Crystal; Space group; System; Functional; Remark; Result; measured
NiRu₃Co₂; Amm2; biaxial ε_∥ = +3%, (100) plane; DFT-r2SCAN; -; "unit-cell parameter a 4.060 Å; lattice parameter b 2.708 Å; unit cell dimension c 13.90 Å; density 10.42 g/cc; avg. NN distance r_NN 2.545 Å; minimum first-shell coordination distance d_min of Ru 2.543 Å"; -
Hf₆VCrMn₈; I4/mmm; fixed Ti₆VCrMn₈ cell; PET-OMat-S (machine-learned potential); -; "second-order elastic constant C44 63.56 GPa; ν_VRH 0.363; polycrystalline longitudinal sound velocity 5.570 km/s; transverse sound velocity v_t of the polycrystalline aggregate 2.586 km/s; Debye characteristic temperature from elastic data 370.5 K"; -
Y3Ni2Cu3; P-62m; -; MACE-MPA-0 (machine-learned potential); without LO-TO splitting; highest Γ-point phonon frequency 175 cm^-1; -
Zn₂TiO₄; P4₃22; -; DFT-r2SCAN; -; formation energy from the elements -2.39 eV atom⁻¹; formation enthalpy = -1649.8 kJ/mol (tetragonal, 298 K)
VHfS₄; I4̄; ferromagnetic configuration; DFT-PBEsol; -; "spin polarisation of the electronic states near the Fermi level 76.49 %; max. atomic spin moment m_s 0.870 μ_B"; -
chalcopyrite MgGeP₂; -; at p = 6 GPa; DFT-HSE06; -; computed energy band gap 1.87 eV; MgGeP2 (sphalerite, F-43m) at ambient pressure: band gap = 2.0 eV
Zn₂SiO₄-II; -; under uniaxial strain of -3% in the [001] direction; DFT (LDA); -; hole effective mass m_h* harmonically averaged over directions 2.733 m₀; -
Ca₃Mg₃In₂Ga; P6̄2m; -; PET-OMAD-S (machine-learned potential); -; bulk elastic modulus 36 GPa; -
CH₄; I4̄3m; -; r²SCAN0; -; computed energy band gap 10.50 eV; -
CdSnSb2; Amm2; -; PET-OMat-S (machine-learned potential); -; formation energy from the elements 0.01 eV atom⁻¹; -
Ti₂CoAl; I4/mmm; -; DFT (LDA); -; net magnetization 0.08 Bohr magnetons per atom; -
Au4Pb; I4/m; -; DFT-r2SCAN; -; "density 16.45 g/cc; avg. NN distance r_NN 2.851 Å; unit-cell parameter a 7.726 Å; unit cell dimension c 3.365 Å; mean distance d_avg of the 12 nearest atoms from the Pb site 3.223 Å"; -
hexagonal close-packed Ar; -; -; DFT (LDA); -; average volume per atom 30.0 Å3/atom; -
HfZr2TiN4; C2; -; DFT-r2SCAN; -; average DOS within approximately ±0.4 eV of the Fermi level 0.353 states/eV per atom; -
Au3Cu4In2; C2/m; -; AM05; -; average DOS within approximately ±0.2 eV of the Fermi level 0.288 states/eV per atom; -
CoPd₃Ni₄; I4/mmm; -; EAM (force field); -; "G_VRH 52.05 GPa; Young's modulus E in the Hill approximation 140.4 GPa; second-order elastic constant C11 192.2 GPa; second-order elastic constant C12 133.4 GPa; second-order elastic constant C13 136.7 GPa; second-order elastic constant C33 190.5 GPa"; -